DFT results

r²SCAN+rVV10 with HSE06 band edges run on Pmc21 ScAlN2(010) [wurtzite (10-10)] on Fm-3m SrF2(110) finished: valence offset (film less substrate) = 5.82 eV, conduction offset (film less substrate) = 0.955 eV
r²SCAN+rVV10 with HSE06 band edges run on Ge (100) [Fd-3m]/SrS2 (112) [I4/mcm] finished: valence offset (film less substrate) = 1.37 eV, conduction offset (film less substrate) = -0.337 eV